We ran PBEsol (partly with r2SCAN force constants) + T-matrix on a La substitutional on B in c-BN (neutral charge state) (remark: not checked against measurements; from a small supercell, whose images affect the defect strongly) and found that its phonon frequency at the scattering resonance is 4.4 THz.
We ran PBEsol (partly with r2SCAN force constants) + T-matrix on Ti at an interstitial site in diamond cubic Si (net charge: +1, number of unpaired electrons: 3) (remark: not checked against measurements; leaves out scattering by the defect's spin or reorientation) and found that its phonon frequency at the scattering resonance is 6.9 THz.
We ran HSE06 (partly with r2SCAN force constants) + T-matrix on Bi on Ga's site in zinc-blende GaAs (F-43m) (neutral) (remark: not checked against measurements; from a small supercell, whose images affect the defect strongly) and found that its phonon frequency at the scattering resonance is 1.2 THz.
When a La substitutional on Si in 3C-SiC (#216) (q = -1) is calculated with PBEsol (partly with r2SCAN force constants) + T-matrix (remark: not checked against measurements; the defect's scattering is probably a little low; a weak resonance can come from the cell's size; from a small supercell, whose images affect the defect strongly), the phonon frequency at the scattering resonance is 3.0 THz.
When Ga on Si's site in beta-Si3N4 (P63/m) (charge -1) is calculated with HSE06 (partly with r2SCAN force constants) + T-matrix (remark: not checked against measurements; the defect's scattering is probably a little low; a weak resonance can come from the cell's size; this method makes the pure crystal's conductivity far too high), the phonon frequency at the scattering resonance is 5.2 THz.
When a Br substitutional on N in α-GaN (q = +2) is calculated with r2SCAN + T-matrix (remark: not checked against measurements; the defect's scattering is probably a little low; a weak resonance can come from the cell's size), the phonon frequency at the scattering resonance is 2.8 THz.
When Pt on a lattice site in C (#227) (net charge: -1, number of unpaired electrons: 3) is calculated with r2SCAN + T-matrix (remark: not checked against measurements; leaves out scattering by the defect's spin or reorientation), the phonon frequency at the scattering resonance is 4.6 THz.
When a Sn substitutional on B in c-BAs (q = +1) is calculated with PBEsol (partly with r2SCAN force constants) + T-matrix (remark: not checked against measurements; from a small supercell, whose images affect the defect strongly), the phonon frequency at the scattering resonance is 2.8 THz.
When Si at an interstitial site in zinc blende BP (neutral charge state) is calculated with HSE06 (partly with r2SCAN force constants) + T-matrix (remark: not checked against measurements; from a small supercell, whose images affect the defect strongly), the phonon frequency at the scattering resonance is 4.9 THz.
When a Cu substitutional on Mg in rock salt MgO (q = -1) is calculated with HSE06 (partly with r2SCAN force constants) + T-matrix (remark: not checked against measurements; the defect's scattering is probably a little low; a weak resonance can come from the cell's size), the phonon frequency at the scattering resonance is 3.2 THz.
When an Au substitutional on In in cubic InP (#216) (neutral charge state, spin magnetic moment 2 μB) is calculated with PBEsol (partly with r2SCAN force constants) + T-matrix (remark: not checked against measurements; leaves out scattering by the defect's spin or reorientation; from a small supercell, whose images affect the defect strongly; sensitive to a small gap between the defect's levels), the phonon frequency at the scattering resonance is 1.0 THz.
We ran r2SCAN + T-matrix on a La substitutional on Ga in β-Ga2O3 (uncharged, at the octahedral gallium position) (remark: not checked against measurements) and found that its phonon frequency at the scattering resonance is 1.3 THz.